Within transition-state theory on HSE06-D3(BJ)//r2SCAN+rVV10, the reaction [C7H17NO2Si]H* + MoO2Cl2 → [C7H17NO2Si]MoO2Cl* + HCl at a full inhibitor layer of (3-aminopropyl)triethoxysilane (bound by APTES + H* → SiC7H18NO2* + C2H6O; 1.4 per nm²), less one molecule per cell, on non-crystalline SiO$_{2}$ with 4.1 surface OH groups per square nanometer (1.45 nm² surface unit cell, gas-phase pressure of 10 Pa) (remark: not checked against measurements; one patch of a glass that a learned potential made; the slab has a lower form; with estimated vibrations) is found to have a log10(net TOF / s⁻¹) at 250 °C, without competing reactions of -1.3, a log10(net TOF / s⁻¹) at 400 °C, without competing reactions of -1.0 and a log10(net TOF / s⁻¹) at 550 °C, without competing reactions of -0.8.
Within transition-state theory on optB88-vdW//r2SCAN+rVV10, the reaction [C4H12NSi]* + Mo(PhEt)2 → [C4H12NSi]Mo(PhEt)* + PhEt (Mo(PhEt)2 = bis(ethylbenzene)molybdenum) at a full inhibitor layer of bis(dimethylamino)dimethylsilane (bound by SiMe2(NMe2)2 + H* → SiC4H12N* + C2H7N; 1.8 per nm²), less one molecule per cell, on amorphous Al2O3 with 7.2 OH per nm² (1.11 nm² cell, gas at 10 Pa) (remark: not checked against measurements; crowded by its periodic images; from a constrained structure, not a true saddle; one patch of a glass that a learned potential made; the slab has a lower form; with estimated vibrations) is found to have a log10(net TOF / s⁻¹) at 150 °C, without competing reactions of -23.7, a log10(net TOF / s⁻¹) at 250 °C, without competing reactions of -17.0 and a log10(net TOF / s⁻¹) at 350 °C, without competing reactions of -14.3.